Simulation summary

r²SCAN run on CrNa2O3 (space group Fddd) finished: density = 3.93 g/cm³, energy above competing phases = 70 meV/atom, cohesive energy = 4.38 eV/atom
r²SCAN run on MgSiAs2 (space group C222) finished: density = 3.60 g/cm³, cohesive energy = 3.42 eV/atom
GGA-PBE run on ScBC3 (space group Pbam) finished: density = 3.43 g/cm³, energy above competing phases = 68 meV/atom, cohesive energy = 7.09 eV/atom, states at Fermi level = 0.15 per eV per atom
r²SCAN run on ordered Ga0.5Al0.5As (space group R3m) finished: density = 4.49 g/cm³, energy above competing phases = 1 meV/atom, cohesive energy = 3.58 eV/atom
rev-vdW-DF2 run on Pt5S4I2 (space group Immm) finished: density = 9.23 g/cm³, states at Fermi level = 0.105 per eV per atom
r²SCAN run on FeKBr3 (space group Pnma) finished: density = 3.99 g/cm³, energy above competing phases = -11 meV/atom, cohesive energy = 3.14 eV/atom
GGA-PBE run on BeCo2B2 (space group Immm) finished: density = 6.50 g/cm³, energy above competing phases = -45 meV/atom, cohesive energy = 5.63 eV/atom, states at Fermi level = 0.35 per eV per atom
r²SCAN run on Rb2PdC2 (space group P-3m1) finished: density = 3.78 g/cm³, energy above competing phases = -14 meV/atom, cohesive energy = 4.21 eV/atom